DFT results

1. gallium(III) nitride, (Va<sub>N</sub> + S<sub>N</sub>) complex, overall spin moment 1 μB when the defect charge is +1, 0 μB when it is 0: HSE06 hybrid DFT (remark: such values missed their lab check) emission bandwidth at 0 K for hole capture by a center of charge 0 0.39 eV
2. elemental silicon, (N<sub>i</sub> + Ge<sub>Si</sub>) complex, overall spin moment 0 μB when the defect charge is +1, 1 μB when it is 0: DD-r²SCAN (remark: such values missed their lab check) emission bandwidth at 0 K for hole capture by a center of charge 0 0.12 eV
3. monoclinic hafnium dioxide (P2<sub>1</sub>/c, #14), (H<sub>i</sub> + S<sub>O</sub>) complex, oxygen site having 3 hafnium neighbours, mean distance 2.08 Å, excess of spin-up over spin-down worth 1 μB at charge 0 and 0 μB at charge -1: HISS (remark: one charge is never the lowest (negative U); the host also self-traps holes; such values missed their lab check) emission bandwidth at 0 K for hole capture by a center of charge -1 0.51 eV
4. cubic diamond (carbon), point defect Pd<sub>C</sub>, overall spin moment 0 μB when the defect charge is +2, 1 μB when it is +1: r2SCAN meta-GGA (remark: such values missed their lab check) emission bandwidth at 0 K for hole capture by a center of charge +1 0.22 eV
5. α-aluminium oxide (R-3c, #167), point defect Sc<sub>Al</sub>, overall spin moment 0 μB when the defect charge is 0, 1 μB when it is -1: HISS (remark: such values missed their lab check) emission bandwidth at 0 K for hole capture by a center of charge -1 0.77 eV
6. hafnium zirconate (Pc, #7), point defect Au<sub>Hf</sub>, total magnetic moment 1 μB for q = -4 and 0 μB for q = -5, metastable configuration at q = -4: HISS (remark: one charge is never the lowest (negative U); it has rearranged away from the named sites; an unsure charge correction; the host also self-traps holes; such values missed their lab check) emission bandwidth at 0 K for hole capture by a center of charge -5 0.47 eV
7. monoclinic gallia, point defect S<sub>O</sub>, oxygen site having 3 gallium neighbours, mean distance 1.91 Å, excess of spin-up over spin-down worth 1 μB at charge +1 and 0 μB at charge 0: HISS (remark: one charge is never the lowest (negative U); such values missed their lab check) emission linewidth at 0 K for electron capture by the +1 charge state 0.52 eV
8. beta-Si3N4 (P63/m), C on Si's site next to a vacancy of N, on the N site with 3 Si neighbours at a mean 1.74 Å, net spin 1 μB at charge -2 and 0 μB at charge -3, in a metastable form at charge -3: HSE06 hybrid DFT (remark: the same atoms are lower as another defect; such values missed their lab check) emission bandwidth at 0 K for hole capture by a center of charge -3 0.59 eV
9. aluminium nitride, (Va<sub>Al</sub> + S<sub>N</sub>) complex, overall spin moment 1 μB when the defect charge is -1, 0 μB when it is -2: r2SCAN meta-GGA (remark: such values missed their lab check) emission linewidth at 0 K for electron capture by the -1 charge state 0.55 eV, emission bandwidth at 0 K for hole capture by a center of charge -2 0.41 eV
10. baddeleyite (zirconium oxide), point defect Tc<sub>Zr</sub>, total magnetic moment 2 μB for q = -3 and 1 μB for q = -4, metastable configuration at q = -3: HSE06 hybrid DFT (remark: one charge is never the lowest (negative U); one vibration describes it poorly; the host also self-traps holes; such values missed their lab check) emission bandwidth at 0 K for hole capture by a center of charge -4 0.40 eV
11. 4H-SiC (P63mc), Sc on Si's site next to a vacancy of Si, on the hexagonal site of Si and the quasi-cubic site of Si, net spin 3 μB at charge -2 and 2 μB at charge -3: DD-r²SCAN (remark: the same atoms are lower as another defect; the spin is unsure; the pair isn't bound at some charges; such values missed their lab check) emission bandwidth at 0 K for hole capture by a center of charge -3 0.30 eV
12. gallium(III) arsenide, (Va<sub>Ga</sub> + Sn<sub>Ga</sub>) complex, overall spin moment 1 μB when the defect charge is -1, 0 μB when it is -2: HISS (remark: such values missed their lab check) emission linewidth at 0 K for electron capture by the -1 charge state 0.18 eV, emission bandwidth at 0 K for hole capture by a center of charge -2 0.10 eV
13. rutile SnO2 (P42/mnm), Zn on Sn's site, net spin 3 μB at charge +1 and 2 μB at charge 0: r2SCAN meta-GGA (remark: the same atoms are lower as another defect; one charge would lose its carrier to a band; such values missed their lab check) emission linewidth at 0 K for electron capture by the +1 charge state 0.36 eV
14. zinc-blende SiGe (F-43m), vacancy of Si next to interstitial O, an ordered alloy, net spin 1 μB at charge -1 and 0 μB at charge -2: HISS (remark: the same atoms are lower as another defect; such values missed their lab check) emission bandwidth at 0 K for hole capture by a center of charge -2 0.12 eV
15. hexagonal lanthanum(III) oxide (P-3m1, #164), point defect C<sub>La</sub>, overall spin moment 0 μB when the defect charge is +1, 1 μB when it is 0: r2SCAN meta-GGA (remark: one charge is never the lowest (negative U); the host also self-traps holes; such values missed their lab check) emission bandwidth at 0 K for hole capture by a center of charge 0 0.45 eV
16. bixbyite indium sesquioxide, (Va<sub>O</sub> + Sn<sub>In</sub>) complex, indium site having 6 oxygen neighbours, mean distance 2.19 Å, excess of spin-up over spin-down worth 1 μB at charge +2 and 0 μB at charge +1: HISS (remark: one charge is never the lowest (negative U); the pair isn't bound at some charges; the host also self-traps holes; such values missed their lab check) emission bandwidth at 0 K for hole capture by a center of charge +1 0.46 eV